Ca3AsBr3 (space group Pm-3m) by r²SCAN+rVV10 => mean net atomic charge of Ca from Bader analysis 1.50 e, mean net atomic charge of As from Bader analysis -2.01 e, mean net atomic charge of Br from Bader analysis -0.83 e
Pd8SnSi2 (space group C2/m) by r2SCAN => mean net atomic charge of Pd from Bader analysis -0.33 e, mean net atomic charge of Sn from Bader analysis 0.74 e, mean net atomic charge of Si from Bader analysis 0.94 e